Computed values

* amorphous indium-zinc oxide (1:5 In:Zn), Zn atom (bonded to 4 O; 3.65 Å from the defect) at an O vacancy holding one H (charge -1; as H on metal; the missing O was bonded to 4 Zn; nearest metals Zn at 1.9 Å, Zn at 1.9 Å, Zn at 2.0 Å, Zn at 2.5 Å and In at 3.0 Å): r²SCAN (remark: not checked against measurements; a learned potential made the glass; it may ionize in a larger cell; metals trap two of the electrons, and in HSE06 such forms are almost never as stable as charge +1; without the cell's charged background, about 0.2 eV higher per unit of positive charge; with the core hole its sign may differ) initial-state Zn 1s binding-energy shift (relative to its element's mean in the defect-free film) -0.01 eV, initial-state Zn 1s binding-energy shift (relative to the same atom without the defect) 0.15 eV
* reaction Co(tmeda)Cl2* → Co(CH3N(CH2)CH2CH2N(CH3)CH3)Cl2* + H* on Si-terminated CoSi2(111) precovered with 6.1 Co per nm², 1.49 nm² cell, tmeda: tetramethylethylenediamine: RPBE//rev-vdW-DF2 (remark: an adsorbed state may be short-lived; the barrier may be too high, as the path starts above the reactants' lowest state) activation barrier from the adsorbed reactant 1.41 eV
* non-crystalline Ga2O3, Ga atom (bonded to 5 O; 2.83 Å from the defect) at interstitial H (charge -1; as H on metal; nearest metals Ga at 1.6 Å, Ga at 1.8 Å, Ga at 2.8 Å, Ga at 2.8 Å and Ga at 3.0 Å): r²SCAN (remark: such values missed their lab check; a learned potential made the glass; usually not the lowest form at this charge; includes a lasting rearrangement of the glass) quadrupole coupling C_Q of ⁷¹Ga -13.9 MHz, field-gradient asymmetry η 0.68
* bare MgO(100), ligand transfer O* + SOF2 → O-SOF* + F*, which hands F to a top Mg atom (originally bonded to 5 O), 1.41 nm² cell: r2SCAN+rVV10 (remark: not checked against measurements; other bonds change too; the saddle may be that of another motion) activation barrier (from the adsorbed state) 1.53 eV, transition-state energy (relative to the separated reactants) -0.24 eV